First-principles data

compound  symmetry  system  theory  remark  mean electron mass [electron masses]
MgPb3O4  I4mm  -  r2SCAN  -  0.47
B4N3P  Cm  -  optB88-vdW  -  0.45
CdSnO2  P21/m  at 2 GPa  optB88-vdW  -  0.40
SiSSe  P3m1  on the lattice of GeSSe  r2SCAN+rVV10  -  0.37
monoclinic ordered Ge$_{1.5}$Si$_{1.5}$N$_{4}$  #9  -  PBE+D3  -  0.41
triclinic Ba3 Mo4 O16 Sr1  #1  -  PBEsol  doubtful  2.41
trigonal S6 Sn1 Zn5  #156  -  PBEsol  doubtful: the gap is so narrow that the bands may be inverted  0.76
trigonal Ag2 As1 I1 Pb1  #156  -  PBE  -  0.14